Computed values

Within r2SCAN+rVV10, a free-standing (101) film of 4 cation layers cut from polar orthorhombic (Pca21) ZrO2 (polar axis c, with 1 × (OH⁻ added on the positive face and H⁺ added on the negative face) per 37 Å² cell) (remark: not checked against measurements; sensitive to the arrangement of H; the k-mesh can miss a band edge) is found to have an ionisation energy (polarization's positive face) of 6.14 eV, an ionisation energy (polarization's negative face) of 6.33 eV, an electron affinity (polarization's positive face) of 2.01 eV, an electron affinity (polarization's negative face) of 2.21 eV and a calculated band gap (counting any surface states) of 4.13 eV.